{"formula": "β-Si3N4(0001) with 6.0 NH2 and 6.0 NH per nm²", "case": "band of the antisymmetric N-H stretch of weakly hydrogen-bonded NH2 bonded to Si (one mode per cell) at the reacting site after the step N-H* + RuCp2 → N-Ru(C5H5)* + CpH, 1.5 nm² cell", "xc": "HSE06-D3(BJ)", "remark": "not checked against measurements; the product may have lower forms", "IR intensity per cell from the dynamic dipole normal to the surface [km/mol]": 19}
{"formula": "(101)-oriented alpha-cristobalite SiO2 with 4.9 Q3 Si-OH surface sites per nm²", "case": "band of the O-H stretch of hydrogen-bonded OH bonded to Si (the higher in wavenumber of 2 such; one mode per cell) at the reacting site after the step O-HfCl3* + HCOOH → O-HfCl2(O2CH)* + HCl (earlier: HfCl4 binds at O-H and loses Cl as HCl), cell area 1.6 nm²", "xc": "r²SCAN+rVV10", "remark": "not checked against measurements; the product may have lower forms", "IR intensity per cell from the dynamic dipole normal to the surface [km/mol]": 150}